Simulation summary

Y2FeCo intermetallic (R3m, no. 160) was studied in r²SCAN+rVV10, where its mean Bader basin volume (Y) equals 24.7 Å³, its mean Bader basin volume (Fe) equals 19.8 Å³ and its mean Bader basin volume (Co) equals 20.6 Å³.
Within r²SCAN+rVV10, the rubidium sodium zinc antimonide RbNaZn2Sb2 (P-3m1, no. 164) is found to have an electrons per atom (filled shells, Rb 4p) of 6.0, a band centre from the valence band top (filled shells, Rb 4p) of -11.96 eV, an electrons per atom (filled shells, Zn 3d) of 10, a band centre from the valence band top (filled shells, Zn 3d) of -7.38 eV, an electrons per atom (filled shells, Sb 5s) of 1.8 and a band centre from the valence band top (filled shells, Sb 5s) of -9.13 eV.
Within HSE06 hybrid DFT, C10H8AgN2O10V4 (P-1, no. 2) is found to have a sizes of the largest moments within atomic spheres (V) of 0.28 μB and a sizes of the largest moments within atomic spheres (O) of 0.10 μB.
CrCo2Rh9 intermetallic (P4/mmm, no. 123) was studied in r2SCAN meta-GGA, where its electrons per atom (filled shells, Cr 3d) equals 4.9, its band centre from the Fermi level (filled shells, Cr 3d) equals -2.29 eV, its electrons per atom (filled shells, Co 3d) equals 7.6, its band centre from the Fermi level (filled shells, Co 3d) equals -2.92 eV, its electrons per atom (filled shells, Rh 4d) equals 8.2 and its band centre from the Fermi level (filled shells, Rh 4d) equals -3.01 eV.
Within r2SCAN meta-GGA, ScTaPt4 intermetallic (C2/m, no. 12) is found to have a permittivity at 633 nm (ε1) of 5.3 and a permittivity at 633 nm (ε2) of 16.
Within r²SCAN+rVV10, NaTlAgCl3 (P21/m) is found to have an electrons per atom (filled shells, Tl 6s) of 1.9, a band centre from the valence band top (filled shells, Tl 6s) of -3.07 eV, an electrons per atom (filled shells, Tl 6p) of 0.8, an electrons per atom (filled shells, Ag 4d) of 9.9, a band centre from the valence band top (filled shells, Ag 4d) of -2.19 eV and an electrons per atom (filled shells, Cl 3p) of 5.6.
Y2NiRh3Ga4 intermetallic (P-4m2, no. 115) was studied in r2SCAN meta-GGA, where its interband ε2 (3 eV) equals 11 and its interband ε2 (5 eV) equals 6.3.
I2O5 (P2_1/c, no. 14) was studied in HSE06 hybrid DFT, where its theoretical least direct gap equals 4.09 eV, its theoretical band gap with spin-orbit coupling equals 3.94 eV and its theoretical least direct gap with spin-orbit coupling equals 4.00 eV.
YScIr2 intermetallic (P4/mmm, no. 123) was studied in r2SCAN meta-GGA, where its wavelength (dip in reflectance) equals 420 nm and its reflectance (dip in reflectance) equals 32 %.
WO2F2 (Cmcm) was studied in HSE06 hybrid DFT, where its theoretical least direct gap equals 5.53 eV, its theoretical band gap with spin-orbit coupling equals 4.02 eV and its theoretical least direct gap with spin-orbit coupling equals 5.27 eV.
Hf6Ga2Al intermetallic (P-62m, no. 189) was studied in r2SCAN meta-GGA, where its formation energy equals -0.4 eV per atom.
Within r2SCAN meta-GGA, LiNbRuSn intermetallic (F-43m, no. 216) is found to have an energy above hull of 0.0 meV/atom, a cohesive energy of 4.83 eV/atom, a density of 8.47 g/cm³ and a formation energy with spin-orbit coupling of -0.433 eV/atom.